{"compound": "180° domain wall on the (10-10) plane in wurtzite GaN", "system": "zigzag 180° wall with IDB* atomic structure, +3% biaxial strain ⊥ Ps", "method": "r2SCAN+rVV10", "remark": "this method missed its lab check", "expansion across the wall [pm]": 5}
{"compound": "the 180° domain wall on (10-10) in wurtzite AlN", "system": "the zigzag inversion boundary IDB*, at +5% biaxial strain across the polar axis", "method": "r2SCAN+rVV10", "remark": "this method missed its lab check", "expansion across the wall [pm]": 4}